{"compound": "In3Te4", "space_group": "R-3m", "system": "+4.5% shear strain between [11-20] and [0001]", "method": "rVV10", "calculated band gap [eV]": 0.00}
{"compound": "KZn₂I₅", "space_group": "C2", "method": "HSE06", "calculated band gap [eV]": 3.98}